Computed values

Calculations on polar orthorhombic (Pca21) ZrO$_{2}$ with Ba on 6.25% of the cation sites and compensating vacancies on 3.12% of the O sites ((111) film at +2% biaxial strain, one quasi-random Zr30Ba2O62 cell) with r2SCAN+rVV10 (remark: the polar phase is strongly distorted) yield a mean Bader charge of Ba of 1.55 e, a mean Bader charge of Zr of 2.68 e and a mean Bader charge of O of -1.35 e. Calculations on polar orthorhombic (Pca21) HfO$_{2}$ with Ba on 3.12% of the cation sites and compensating vacancies on 1.56% of the O sites ((001) film at -2% biaxial strain, one quasi-random Hf31BaO63 cell) with r2SCAN+rVV10 yield a mean Bader charge of Ba of 1.52 e, a mean Bader charge of Hf of 2.72 e and a mean Bader charge of O of -1.36 e. With r2SCAN+rVV10, we obtain for orthorhombic antipolar ZrO$_{2}$ (space group No. 61, Pbca) containing barium on 3.12% of its cation sites and charge-balancing oxygen vacancies on 1.56% of its O sites (clamped to the polar phase's (111) plane at +1% biaxial strain, in its own lowest orientation, one quasi-random Zr31BaO63 cell) a mean Bader charge of Ba of 1.54 e, a mean Bader charge of Zr of 2.69 e and a mean Bader charge of O of -1.35 e. Calculations on the tetragonal (P42/nmc) phase of Hf$_{0.5}$Zr$_{0.5}$O$_{2}$ doped with Ba on 3.12% of cation sites, with 1.56% of the O sites vacant for charge compensation (clamped to the polar phase's (001) plane at +2% biaxial strain, in its own lowest orientation, one quasi-random Zr16Hf15BaO63 cell) with r2SCAN+rVV10 (remark: the tetragonal cell is distorted, and is tetragonal only on average) yield a mean Bader charge of Ba of 1.56 e, a mean Bader charge of Hf of 2.72 e, a mean Bader charge of Zr of 2.69 e and a mean Bader charge of O of -1.36 e.